First-principles data

| Formula | System | Theory | Maximum magnitude of the restoring force acting on the outgoing TiH [eV/Å] | Upward displacement of the TiH at maximum restoring force [Å] | off-normal angle of the TiH trajectory as it gets clear of the surface [deg] | Lateral kinetic energy of TiH as it clears the surface [eV] | Kinetic energy of TiH in its center-of-mass frame as it clears the surface [eV] | Kinetic energy of the substrate when the TiH group clears the surface [eV] |
|---|---|---|---|---|---|---|---|---|
| H-modified TiN(100) (1.4 H nm⁻² added to the bare surface) | recoil ejection of TiH from the surface, TiH with 5 Ti-N bonds to the surface given 8.95 eV of translational energy straight out along the normal, its Ti starting 1.75 Å under the highest atom, single run in a 0.71 nm² cell at 0 K | r2SCAN molecular dynamics | 4.80 | 1.41 | 9 | 0.01 | 0.01 | 0.63 |